DFT results

At the HSE06 on r2SCAN geometries level, an O atom (bonded to 3 In and 1 Zn; 3.23 Å from the defect) at an O vacancy with one H 4.4 Å away (charge -1; as H on metal; the missing O was bonded to 3 In; the metals nearest to the vacant site are In at 1.5 Å, In at 2.2 Å, Ga at 2.5 Å, In at 2.7 Å and In at 3.5 Å) in amorphous In-Ga-Zn oxide (In:Ga:Zn = 3:1:2) (remark: such values missed their lab check; a learned potential made the glass; it may ionize in a larger cell; metals trap two of the electrons, and in HSE06 such forms are almost never as stable as charge +1; includes a lasting rearrangement of the glass) shows a quadrupole coupling C_Q of ¹⁷O of 2.36 MHz.